Computed values

crystal  symmetry  system  theory  remark  result
Ca3TaNb3N8  R-3m  -  r2SCAN+SOC  -  density of states within about 0.4 eV of the Fermi level 0.245 states/eV per atom
VMo2C2  R-3m  (11-20)-oriented surface, film 8.9 angstroms in thickness  hybrid DFT (HSE06)  -  density of states within about 0.2 eV of the Fermi level 0.437 states/eV per atom
PbAl2ZrO6  P-3m1  (10-10)-oriented surface, film 11.9 angstroms in thickness  hybrid DFT (HSE06)  -  ionization energy 5.6 eV
ordered Mg0.4Cd0.6S0.2Te0.8  Cm  Cu incorporated on the Cd sublattice (Cu_Cd) (site 1 of 3), site fraction 1/9  PBEsol+D3(BJ)  -  theoretical widest gap near the Fermi level 0.964 eV; theoretical gap between filled and empty levels 0.000 eV
InAl5As6  C2  neutral As vacancy (V_As) (next to 4 Al), 48-atom supercell  DFT (r2SCAN)  -  net spin moment of the cell 1 μB; largest spin moment on one atom 0.094 μB
BaRu4Sb12  Im-3  Co incorporated on the Ru sublattice (Co_Ru), site fraction 1/8  DFT (r2SCAN)  -  density of states within about 0.4 eV of the Fermi level 0.532 states/eV per atom
ordered Zr0.5Ti1.5C  P-3m1  N incorporated on the C sublattice (N_C) (next to 6 Ti), site fraction 1/12  DFT (LDA)  -  density of states within about 0.4 eV of the Fermi level 0.881 states/eV per atom
ScCoRhSn  Pmmm  -  MACE-MPA-0 (machine-learned potential)  -  bulk modulus 124 GPa
ordered Mg0.2Zn0.8Se  I-4  neutral native Se interstitial (Se_i), 30-atom supercell  hybrid DFT (HSE06)  -  theoretical widest gap near the Fermi level 2.444 eV; theoretical gap between filled and empty levels 2.444 eV
Mo5CuAl2  P-4m2  -  DFT (PBEsol)  -  density of states within about 0.4 eV of the Fermi level 0.632 states/eV per atom
Rh2Ni3  R-3m  (10-11)-oriented surface, film 8.9 angstroms in thickness  DFT (PBEsol)  -  mean distance to the nearest neighbour 2.449 Å; distance between the film's outermost nuclei 8.267 Å; shortest distance between two atoms 2.368 Å
Y2AsSb  P63/mmc  (11-20) surface, 6.2 Å film  DFT (PBEsol)  -  surface energy 1.3 J/m²
Ba2TiSe4  I4/mmm  (100) surface, 9.8 Å film  optB88-vdW  -  ionization energy 4.5 eV
ordered Hf1.5Ti0.5Ni2GaBi  C2  -  hybrid DFT (HSE06)  -  volume 18 Å³ per atom
TiCu2Ge  P4/mmm  neutral O interstitial defect (O_i), 32-atom supercell  DFT (LDA)  -  density of states within about 0.4 eV of the Fermi level 0.468 states/eV per atom
KH2CoPO5  Pmn21  -  hybrid DFT (HSE06)  -  theoretical widest gap near the Fermi level 4.542 eV; theoretical gap between filled and empty levels 4.542 eV; largest spin moment on one atom 2.712 μB
Y3ScGe8  C222  -  HISS  -  density of states within about 0.4 eV of the Fermi level 0.305 states/eV per atom
Zn3Ga2Si3N8  Cmm2  neutral N vacancy (V_N) (next to 1 Ga and 3 Si), 32-site supercell, all Δμ = 0 relative to the elemental phases  DFT (r2SCAN)  -  formation energy 5.4 eV
manganese mononitride (MnN)  I4/m  -  MACE-MPA-0 (machine-learned potential)  -  volume 11 Å³ per atom
CoNi3Cu2  P4mm  (110)-oriented surface, film 7.0 angstroms in thickness  r2SCAN+rVV10  doubtful: it includes the strain energy of another functional's geometry  surface energy 2.5 J/m²
GaB2P2Sb  P3m1  -  revPBE0  -  theoretical widest gap near the Fermi level 1.597 eV; theoretical gap between filled and empty levels 1.597 eV
ScIr2In  P4/mmm  -  MVS  -  density of states within about 0.4 eV of the Fermi level 0.209 states/eV per atom
Mg2CdHg2Te5  C222  -  hybrid DFT (HSE06)  -  energy of mixing from Mg2Cd3Te5 and Mg2Hg3Te5 in the I-4m2 structure 1.390 meV/atom
CuMnTe2  P-4m2  -  DFT (PBEsol)  -  density of states within about 0.4 eV of the Fermi level 0.413 states/eV per atom; spin polarisation near the Fermi level 75.63 %; largest spin moment on one atom 3.907 μB